Computed values

1. β-Si3N4, manganese on the silicon site, charge -1, spin 2, about Cs symmetry, nucleus: N with 2 Si at 1.67 Å and 1 Mn at 1.93 Å, 1.93 Å from the atom with the most spin, mean of 2 alike: HSE06 ¹⁴N Fermi contact hyperfine constant 2.24 MHz, ¹⁴N anisotropic hyperfine constant b (A∥ = a + 2b) 0.78 MHz, ¹⁴N nuclear quadrupole coupling constant 1.08 MHz, η 0.53, N↑ − N↓ in the atom's Voronoi cell 0.076 electrons, atomic s spin population ρ_s (PAW sphere) 0.003 electrons
2. HfZrO4 (space group No. 7), nitrogen on the oxygen site, polar orthorhombic phase, Hf and Zr in alternate (001) planes, charge +2, spin 1/2, on the O site with 2 Hf and 1 Zr at a mean 2.11 Å, about C1 symmetry, nucleus: N with 1 O at 1.38 Å, 1 Hf at 2.10 Å and 1 Zr at 2.22 Å, part of the defect and with the most spin: PBEsol on HSE06 geometries ¹⁴N Fermi contact hyperfine constant 18.4 MHz, ¹⁴N anisotropic hyperfine constant b (A∥ = a + 2b) 34.7 MHz, ¹⁴N nuclear quadrupole coupling constant -6.52 MHz, N↑ − N↓ in the atom's Voronoi cell 0.682 electrons
3. wurtzite GaN, complex formed by the fluorine interstitial and a gallium monovacancy, charge +1, spin 3/2, about C3v symmetry, nucleus: N with 4 Ga at 1.94 to 1.96 Å, 2.95 Å from the atom with the most spin, mean of 6 alike: DD-PBE0 on HSE06 geometries (remark: a state with opposed spins is lower; the ground state is unsure) ¹⁴N Fermi contact hyperfine constant 1.52 MHz, ¹⁴N anisotropic hyperfine constant b (A∥ = a + 2b) 0.73 MHz, ¹⁴N nuclear quadrupole coupling constant 0.08 MHz, N↑ − N↓ in the atom's Voronoi cell 0.038 electrons
4. 4H-SiC, complex formed by the hydrogen interstitial and nitrogen on the carbon site, 4H polytype, charge +1, spin 1/2, on the quasi-cubic site of C, about Cs symmetry, nucleus: N with 4 Si at 1.89 to 1.92 Å, part of the defect, 2.3 Å from the atom with the most spin: r²SCAN on HSE06 geometries (remark: this charge is never the stable one; in a test radical the isotropic part was over 25% off the all-electron value) ¹⁴N Fermi contact hyperfine constant 8.07 MHz, ¹⁴N anisotropic hyperfine constant b (A∥ = a + 2b) 1.22 MHz
5. Si2N2O (space group No. 36), germanium on the silicon site, charge -1, spin 1/2, about C1 symmetry, nucleus: N with 2 Si at 1.69 to 1.70 Å and 1 Ge at 1.89 Å, 1.89 Å from the atom with the most spin: HSE06 (remark: this charge is never the stable one) ¹⁴N Fermi contact hyperfine constant 25.2 MHz, ¹⁴N anisotropic hyperfine constant b (A∥ = a + 2b) 2.07 MHz, ¹⁴N nuclear quadrupole coupling constant -2.38 MHz, η 0.34, N↑ − N↓ in the atom's Voronoi cell 0.046 electrons, atomic s spin population ρ_s (PAW sphere) 0.008 electrons
6. wurtzite AlN, complex formed by the hydrogen interstitial and carbon on the nitrogen site, charge -1, spin 1/2, about Cs symmetry, nucleus: N with 4 Al at 1.87 to 1.90 Å, 2.62 Å from the atom with the most spin: DD-PBE0 on HSE06 geometries (remark: this charge is never the stable one) ¹⁴N Fermi contact hyperfine constant 8.14 MHz, ¹⁴N anisotropic hyperfine constant b (A∥ = a + 2b) 1.61 MHz, ¹⁴N nuclear quadrupole coupling constant 0.10 MHz, N↑ − N↓ in the atom's Voronoi cell 0.031 electrons
7. anatase TiO2, nitrogen on the oxygen site, charge 0, spin 1/2, about C2v symmetry, nucleus: N with 3 Ti at 1.98 to 2.07 Å, part of the defect and with the most spin: r²SCAN on HSE06 geometries (remark: this charge is never the stable one; in a test radical the isotropic part was over 25% off the all-electron value) ¹⁴N Fermi contact hyperfine constant 42.0 MHz, ¹⁴N anisotropic hyperfine constant b (A∥ = a + 2b) 35.5 MHz
8. cubic BN, oxygen on the nitrogen site, charge 0, spin 1/2, about Td symmetry, nucleus: N with 4 B at 1.56 to 1.57 Å, 3.88 Å from the atom with the most spin, mean of 12 alike: PBEsol on HSE06 geometries (remark: this charge is never the stable one; may not be the lowest state of this charge; not fully relaxed; the cell is far too small for this state) ¹⁴N Fermi contact hyperfine constant 12.3 MHz, ¹⁴N anisotropic hyperfine constant b (A∥ = a + 2b) 0.00 MHz, ¹⁴N nuclear quadrupole coupling constant 0.04 MHz, N↑ − N↓ in the atom's Voronoi cell 0.004 electrons
9. alpha-quartz SiO2 (space group P3221), Al on Si's site next to N on O's site, charge 0, spin 1, about C1 symmetry, nucleus: N with 1 Si at 1.77 Å and 1 Al at 1.93 Å, part of the defect and with the most spin: PBEsol on HSE06 geometries ¹⁴N Fermi contact hyperfine constant 17.1 MHz, ¹⁴N anisotropic hyperfine constant b (A∥ = a + 2b) -19.9 MHz, ¹⁴N nuclear quadrupole coupling constant -4.65 MHz, N↑ − N↓ in the atom's Voronoi cell 1.658 electrons
10. C (space group Fd-3m), N on C's site, charge 0, spin 1/2, about C3v symmetry, nucleus: N with 3 C at 1.47 Å, part of the defect, 2.04 Å from the atom with the most spin: PBEsol on HSE06 geometries ¹⁴N Fermi contact hyperfine constant 76.0 MHz, ¹⁴N anisotropic hyperfine constant b (A∥ = a + 2b) 10.1 MHz, ¹⁴N nuclear quadrupole coupling constant -5.05 MHz, N↑ − N↓ in the atom's Voronoi cell 0.179 electrons
11. InGaZnO4 (space group No. 10), nitrogen interstitial, Ga and Zn ordered in rows, charge +2, spin 1/2, about Cs symmetry, nucleus: N with 2 O at 1.33 to 1.36 Å and 1 In at 2.20 Å, part of the defect and with the most spin: PBEsol on HSE06 geometries ¹⁴N Fermi contact hyperfine constant 27.4 MHz, ¹⁴N anisotropic hyperfine constant b (A∥ = a + 2b) 37.5 MHz, ¹⁴N nuclear quadrupole coupling constant 5.13 MHz, N↑ − N↓ in the atom's Voronoi cell 0.612 electrons
12. alpha-Al2O3 (space group No. 167), complex formed by nitrogen on the oxygen site and nitrogen on the oxygen site, charge +2, spin 1, about C1 symmetry, nucleus: N with 1 N at 1.28 Å and 3 Al at 1.94 to 2.25 Å, part of the defect and with the most spin: r²SCAN on HSE06 geometries (remark: in a test radical the isotropic part was over 25% off the all-electron value) ¹⁴N Fermi contact hyperfine constant 19.6 MHz, ¹⁴N anisotropic hyperfine constant b (A∥ = a + 2b) -11.2 MHz